Task: estimate the r2SCAN result for the hafnium vanadium oxide HfVO4 in No. 47.
Answer: DOS within ~0.4 eV of E_F 0.173 states/eV per atom, spin polarisation in the vicinity of the Fermi level 99.79 % and largest single-site spin moment (m_max) 0.954 μ_B

Task: estimate the PBEsol result for Pd6NiAg in P4/mmm.
Answer: DOS within ~0.4 eV of E_F 1.350 states/eV per atom, spin polarisation in the vicinity of the Fermi level -29.32 % and largest single-site spin moment (m_max) 0.860 μ_B

Task: estimate the r2SCAN+D4 result for a neutral Zn-on-Ga antisite defect in zinc gallium oxide Zn3GaO4 in No. 121 (32-atom host supercell).
Answer: DOS within ~0.4 eV of E_F 0.085 states/eV per atom

Q: What does r2SCAN give for InB3P4 in P-4m2?
A: The DOS within ~0.4 eV of E_F is 0.064 states/eV per atom.

Task: estimate the HISS result for vanadium at the Ta position (15-fold site) in Ta-Cr compound Ta4Cr3 in No. 65 (substituted fraction x = 1/16).
Answer: DOS within ~0.4 eV of E_F 0.527 states/eV per atom

Task: estimate the mBEEF result for a neutral Kr interstitial in Zr2S in P63/mmc (24-atom cell).
Answer: DOS within ~0.4 eV of E_F 0.543 states/eV per atom

Q: What does r2SCAN give for a neutral vacancy on the Ca sublattice (next to 7 Ag, 1 Bi and 6 Ca) in Ca-Ag-Bi compound Ca4Ag3Bi in No. 166 (32-atom host supercell)?
A: The DOS within ~0.4 eV of E_F is 0.452 states/eV per atom.

Task: estimate the LDA result for the Mn-Pd-Ni-Ga compound MnPdNiGa in No. 119.
Answer: DOS within ~0.4 eV of E_F 0.590 states/eV per atom, spin polarisation in the vicinity of the Fermi level -24.06 % and largest single-site spin moment (m_max) 3.372 μ_B

Task: estimate the HSE12 result for a neutral Nb vacancy (site 2 of 3) in Nb10Si6C in P-31m (34-atom cell).
Answer: DOS within ~0.4 eV of E_F 0.327 states/eV per atom

Q: What does r2SCAN give for the Zr-Ag compound Zr5Ag in No. 123?
A: The DOS within ~0.4 eV of E_F is 1.035 states/eV per atom.

Task: estimate the PBEsol result for Gd at the Ti position in C54-TiSi2 (substituted fraction x = 1/12).
Answer: DOS within ~0.4 eV of E_F 0.410 states/eV per atom, spin polarisation in the vicinity of the Fermi level -1.94 %, total magnetic moment per cell 7.138 μ_B and largest single-site spin moment (m_max) 6.898 μ_B

Q: What does WC give for a neutral Zr vacancy (site 1 of 3) in Zr5S8 in C2/m (26-atom cell)?
A: The DOS within ~0.4 eV of E_F is 0.374 states/eV per atom.

Task: estimate the LDA result for a neutral O interstitial in TaAu2Cu in P4/mmm (32-atom cell).
Answer: DOS within ~0.4 eV of E_F 0.548 states/eV per atom

Task: estimate the PBEsol result for Si at the Zn position in tetragonal ZnV2O4 (substituted fraction x = 1/4) (remark: not the ground state; doubtful).
Answer: DOS within ~0.4 eV of E_F 0.427 states/eV per atom, spin polarisation in the vicinity of the Fermi level 53.24 %, total magnetic moment per cell 7.807 μ_B and largest single-site spin moment (m_max) 1.659 μ_B

Q: What does SOGGA11 give for a neutral native Zr interstitial in hafnium zirconium titanium telluride HfZrTiTe6 in No. 156 (36-atom host supercell)?
A: The DOS within ~0.4 eV of E_F is 0.472 states/eV per atom.

Q: What does rVV10 give for the W-Ir-Rh compound W2IrRh5 in No. 38?
A: The DOS within ~0.4 eV of E_F is 0.700 states/eV per atom.